Simulation summary

Calculations on tetragonal GaB2As2Sb in I-4m2 with LDA yield a shear modulus (Hill average) of 75.40 GPa, a Young's modulus (Hill average) of 182.6 GPa, an elastic constant C11 of 215.7 GPa, an elastic constant C12 of 28.34 GPa, an elastic constant C13 of 66.33 GPa and an elastic constant C33 of 195.2 GPa.
With SevenNet-l3i5 (machine-learned potential), we obtain for orthorhombic BaCdPt2In in F222 a shear modulus (Hill average) of 18.36 GPa, a Young's modulus (Hill average) of 50.85 GPa, an elastic constant C11 of 89.73 GPa, an elastic constant C12 of 54.79 GPa, an elastic constant C13 of 69.90 GPa and an elastic constant C33 of 106.0 GPa.